Compound & Case & Theory & Remark & O 1s binding energy shift in the initial-state approximation, relative to the O mean in the pristine film [eV] & O 1s binding energy shift in the initial-state approximation, relative to the same atom without the defect [eV] \\
\hline
amorphous In-Ga-Zn oxide (In:Ga:Zn = 4:1:1) & O atom (bonded to 2 In and 2 Zn; 3.29 Å from the defect) at an O vacancy (charge 0; the missing O was bonded to 3 In; nearest metals In at 1.5 Å, In at 1.9 Å, In at 2.9 Å, In at 3.5 Å and In at 3.7 Å) & r2SCAN & not checked against measurements; a learned potential made the glass; the structure isn't a minimum in HSE06; with the core hole its sign may differ & 0.00 & -0.16 \\
amorphous mixed oxide of indium, gallium and zinc in the atomic proportions 4:2:3 & O atom (bonded to 1 In, 2 Ga and 1 Zn; 2.73 Å from the defect) at an O vacancy holding one H (charge -1; as H on metal; the missing O was bonded to 2 In and 1 Ga; nearest metals In at 1.9 Å, In at 2.1 Å, Ga at 2.9 Å, In at 3.1 Å and Ga at 3.2 Å) & r2SCAN & not checked against measurements; a learned potential made the glass; it may ionize in a larger cell; metals trap two of the electrons, and in HSE06 such forms are almost never as stable as charge +1; includes a lasting rearrangement of the glass; without the cell's charged background, about 0.2 eV higher per unit of positive charge; with the core hole its sign may differ & 0.30 & 0.02 \\
amorphous In-Ga-Zn oxide (In:Ga:Zn = 1:3:6) & O atom (bonded to 1 In and 2 Zn; 2.55 Å from the defect) at an O vacancy holding one H (charge -1; as H on metal; the missing O was bonded to 1 In, 2 Ga and 1 Zn; nearest metals Ga at 1.7 Å, Ga at 1.7 Å, Zn at 1.9 Å, In at 2.6 Å and Ga at 3.2 Å) & r2SCAN & not checked against measurements; a learned potential made the glass; metals trap two of the electrons, and in HSE06 such forms are almost never as stable as charge +1; without the cell's charged background, about 0.2 eV higher per unit of positive charge; with the core hole its sign may differ & -0.83 & -0.39 \\
amorphous oxide of In and Zn in the atomic ratio 1:3 & O atom (neighbours Zn at 1.84 Å (which has 3 O), Zn at 1.92 Å (4 O), Zn at 2.01 Å (4 O), Zn at 2.12 Å (5 O); 2.83 Å from the defect) at an O vacancy (charge +2; the missing O was bonded to 2 In and 1 Zn; nearest metals In at 2.3 Å, Zn at 2.3 Å, In at 2.7 Å, Zn at 2.8 Å and Zn at 2.9 Å) & r2SCAN & not checked against measurements; a learned potential made the glass; without the cell's charged background, about 0.2 eV higher per unit of positive charge; with the core hole its sign may differ & 0.11 & 0.53 \\